* Ti3O [Pmma], (011) surface: r²SCAN surface energy 2.26 J/m²
* (10-17) RbLaO2 surface [R-3m]: r²SCAN surface energy 0.53 J/m²
* (001) MgScInS4 surface [P-4m2]: r²SCAN+rVV10 (remark: may be polar) surface energy 0.83 J/m²
* (10-13) YNb3Se6 surface [P6_322]: r²SCAN (remark: may be polar) surface energy 1.02 J/m²
* (010) ZnSiSe surface [Pmn2_1], another cut: r²SCAN surface energy 0.44 J/m²
* (331) c-boron nitride surface: r²SCAN (remark: may be polar) surface energy 3.92 J/m²
* (11-20) Ni2Ga2Ge surface [P3m1], no spin: r²SCAN surface energy 1.04 J/m²
* (203) NaCa4GaAs2Te3 surface [P2_1/c]: r²SCAN+rVV10 surface energy 0.47 J/m²
* (112) NiCu3 surface [Cmmm], no spin: RPBE surface energy 1.33 J/m²
* (110) Cu2SiS3 surface [Cmc2_1]: r²SCAN surface energy 0.28 J/m²
* (110) La5ON4 surface [I4/m]: GGA-PBEsol surface energy 0.89 J/m²
* RbIn4As3Te2 [P-4m2], (001) surface: r²SCAN surface energy 0.26 J/m²